First-principles data

| Crystal | Symmetry | Functional | Remark | Energy of mixing from ZrTi3Pd4In2Sb2 and HfTi3Pd4In2Sb2 in the C2 structure [meV/atom] |
|---|---|---|---|---|
| HfZrTi6Pd8In4Sb4 | C2 | N12 | doubtful: it includes the strain energy of another functional's geometry | 0.016 |